Crystal	Case	Method	Remark	(+1/0) charge transition level above the VBM of 4H-SiC [eV]
interstitial H near the interface of SiO2 on the polar faces of 4H-SiC (model 3)	0.1 Å into the amorphous SiO2 from interface 2, the C face, (000-1), of 4H-SiC against SiO2, bonded to 1 C at charge +1, bonded to 1 Si at charge -1	HISS	one site in one model; a metastable level in HSE06; the same calculation in HSE06 missed its lab check	3.32